{"compound": "SrCaIrPtSn4", "space_group": "Amm2", "method": "r²SCAN", "ρ_calc [g/cm^3]": 8.689, "avg. NN distance rNN [Å]": 2.844, "lattice constant a [Å]": 7.666, "b lattice parameter [Å]": 4.367, "c lattice constant [Å]": 11.30, "mean interatomic distance between strontium and its 13 nearest neighbouring atoms [Å]": 3.449}
{"compound": "ordered Ba0.5Sr0.5Se0.75Te0.25", "space_group": "I4/mmm", "method": "HSE", "ρ_calc [g/cm^3]": 4.732, "avg. NN distance rNN [Å]": 3.228, "lattice constant a [Å]": 6.615, "c lattice constant [Å]": 13.06, "mean interatomic distance between barium and its 6 nearest neighbouring atoms [Å]": 3.293, "mean interatomic distance between strontium and its 6 nearest neighbouring atoms [Å]": 3.295}